Simulation summary

| compound | space group | system | theory | result |
|---|---|---|---|---|
| orthorhombic Cr$_2$Pt$_2$AgAu$_3$ | Fmmm, no. 69 | - | r²SCAN+rVV10 | electronic DOS in a window of about ±0.2 eV centered on the Fermi energy 0.497 states/eV per atom; DOS spin polarization near E$_F$ 75.02 %; largest local spin magnetic moment μ$_{spin}$ 3.804 Bohr magnetons |
| monoclinic SnTe$_3$ | P2$_1$/m, no. 11 | keeping the FeTe$_3$ lattice | r²SCAN+rVV10 | computed band gap 0.0 eV |
| trigonal SrGe$_2$Te$_3$ | P$\bar{3}$m1, no. 164 | - | DFT-HSE06 | θ$_D$^el 252.1 K |
| cubic Ti$_3$Pt | Pm$\bar{3}$m, no. 221 | - | DFT-PBEsol | lowest ω$_{opt}$(Γ) (< 0 if imaginary) 104.8 cm^-1 |
| trigonal Ti$_3$Mn$_5$Co$_3$Zn | P3m1, no. 156 | - | SevenNet-l3i5 (machine-learned potential) | Hill-averaged shear modulus G$_H$ 59.80 GPa; VRH Young's modulus 161.4 GPa; stiffness matrix element C11 276.9 GPa; stiffness matrix element C12 134.3 GPa; stiffness matrix element C13 125.6 GPa; stiffness matrix element C33 282.5 GPa |
| monoclinic Pb$_2$Sn$_2$MgCdTe$_6$ | C2, no. 5 | - | DFT-PBEsol | computed band gap 0.0 eV |
| tetragonal Hf$_3$Mn$_2$Pd | P4/mmm, no. 123 | - | r²SCAN+rVV10 | electronic DOS in a window of about ±0.2 eV centered on the Fermi energy 0.389 states/eV per atom |
| orthorhombic YbI$_2$ | Pnnm, no. 58 | strained +3.6% in shear between [001] and [100] | DFT-HSE06 | median energy of optical transitions 7.902 eV; strain energy E$_s$ 1.305 meV atom⁻¹; shearing stress (τ) 0.280 GPa |